a shorted MIM capacitor with a wurtzite Al0.67Sc0.33N(0001) dielectric and Mo(110) electrodes (8 cation planes thick, ordered alloy with zigzag chains of the rarer cation, bcc Mo strained to fit the film, single domain, with Y in place of all the outermost cations at its top interface, polarized toward the top interface) was studied in r2SCAN+rVV10 (remark: not checked against measurements), where its mean out-of-plane polar cation-anion offset in the bulk equals 0.50 Å.
Within GGA-PBEsol, polar orthorhombic (Pca21) ZrO2 with Tb on 6.25% of the cation sites and compensating vacancies on 1.56% of the O sites (stress-free, one quasi-random Zr30Tb2O63 cell, uniform polarization reversal with oxygen crossing the cation planes, through Pbcm) (remark: the same calculation in r2SCAN+rVV10 missed its lab check; real films switch at far lower fields) is found to have an intrinsic coercive field from the path's steepest slope (forward) of 15.8 MV/cm and an intrinsic coercive field from the path's steepest slope (backward) of 14.7 MV/cm.
The etch step (*Ge)Ge(OH)3 + HCl(g) → *GeH + GeCl(OH)3(g) (HCl breaking the last Ge-Ge back bond) on (111)-oriented germanium in which every top surface atom carries one H atom (simulation box with 1.25 nm² in-plane area) was studied in HSE06-D3(BJ)//r2SCAN+rVV10 with a ωB97M-V cluster correction (remark: r2SCAN+rVV10 missed its lab check on barriers), where its activation barrier (from the adsorbed state) equals 1.78 eV, its transition-state energy (relative to the separated reactants) equals 1.41 eV and its reverse barrier (from the adsorbed products) equals 1.64 eV.
The recoil ejection of Co from the surface of bare Co(0001) (kick 25° from the outward normal at a random open azimuth to the Co atom, which has 9 Co-Co bonds to the surface and is outermost, 0.63 nm² cell at 0 K) was studied in r2SCAN+rVV10 on r2SCAN geometries (remark: the same calculation in r2SCAN missed its lab check on differences between elements' cohesive energies), where its frozen-atom removal energy (to take neutral Co far away with every atom frozen) equals 6.25 eV.
Within ωB97M-V//ωB97X-D3(BJ), the homogeneous gas-phase protolytic reaction between IrCl3 and H2O2 producing Ir(OOH)Cl2 and HCl (remark: this method missed its lab check on transition metals' reaction enthalpies; a ground state's spin is unsure; strong spin-orbit coupling is left out) is found to have a reaction enthalpy at 298 K of 5.4 kJ/mol, a Gibbs energy of reaction at 100 °C and 1 bar of 13.4 kJ/mol, a Gibbs energy of reaction at 200 °C and 1 bar of 15.2 kJ/mol, a Gibbs energy of reaction at 300 °C and 1 bar of 16.9 kJ/mol and a Gibbs energy of reaction at 400 °C and 1 bar of 18.3 kJ/mol.
A Cl atom (bonded to Al of the surface; accepting 2 H bonds from O) of reacted SiMe3Cl (split into C3H9Si (on O) and Cl (on Al)) on (1-102) face of alpha-phase Al2O3, hydroxylated to 4.1 terminally bound and 4.1 bridge-bonded OH per nm² (0.82 nm⁻² coverage) was studied in r2SCAN on r2SCAN+rVV10 geometries (remark: other products may be lower), where its Bader charge of Cl (ground state) equals -0.78 e, its Bader charge of Cl (with the core hole, counting its charge) equals 0.01 e and its adsorbate's gain of Bader electrons with the core hole (which overstates the charge transfer) equals 0.17.
Within r2SCAN+rVV10, one Ne atom in amorphous SnO2 (at one cell's lowest site, centred 2.7 Å from the nearest atom of the undisturbed glass, closest contact Ne to O 2.73 Å) (remark: not checked against measurements; a learned potential made the glass) is found to have a solution energy (from the free gas, negative if bound) of -0.14 eV and a zero-point correction to the solution energy of 0.02 eV.
Within r2SCAN-D4/SMD//B3LYP-D4, Zr-O bond breaking by HF2⁻(aq) in ZrO2 modeled as a Zr(OH)3-OZr(OH)3 cluster (1 extra explicit water, etchant concentration 1 mol dm⁻³, route on which the metal binds the new group first) (remark: this method missed its lab check; the metal has fewer neighbors than in many solids, so may react far more easily than its film; the metal may hold too few waters; with so few waters the barrier may be far off; ωB97M-V's barriers on metals are below measured ones; forms with a further bridge, which can be much lower, were left out) is found to have a Gibbs energy barrier at 25 °C (largest rise from the reactants or any minimum reached first) of 51.8 kJ/mol and a log10 of the Eyring rate per bond in s⁻¹ (25 °C, 1 mol/L of etchant) of 3.7.
the reaction CH3C(CH)CH3* → CH3CCH3* + CH* on Mo/Si-terminated tetragonal MoSi2(110) was studied in RPBE//rev-vdW-DF2 (remark: not checked against measurements), where its reaction energy (each species adsorbed separately) equals -0.36 eV.
Within r2SCAN meta-GGA, a Si dangling bond (backed by three Si, a centre of the Pb family) near the interface of SiO2/Si(001) interface (model 3) (0.9 Å into the Si from interface 1, total charge 0, reaction: Si-H + HF → Si-F + H2) (remark: one path at one site in one model; not checked against measurements) is found to have a forward barrier of 1.54 eV.
Within DD-PBE0 on HSE06 geometries, a Ge–Mg defect pair (Ge(C)–Mg(C)) in diamond (carbon) (charge -1, spin 1/2, about Cs symmetry, nucleus: C with 4 C at 1.51 to 1.55 Å, 4.37 Å from the atom with the most spin, mean of 2 alike) is found to have an isotropic ¹³C hyperfine coupling a of 15.7 MHz, an axial ¹³C hyperfine coupling b (A∥ = a + 2b) of 1.19 MHz and a net spin on the atom (in its Voronoi cell) of 0.013 electrons.
Within r2SCAN+rVV10 with PBEsol's Born charges and ε∞, (Bi, H) co-doped anatase TiO2 (1 Bi_Ti + 1 H_i in 16 f.u.) (lowest-energy configuration located, no residual stress, space group Pm, ideal anatase a ≤ b, single domain, 0 K, constant-strain (clamped) conditions) (remark: this method missed its lab check) is found to have a mean static permittivity of 43.3, a static permittivity along a of 47.7, a static permittivity along b of 55.3 and a static permittivity along c of 26.9.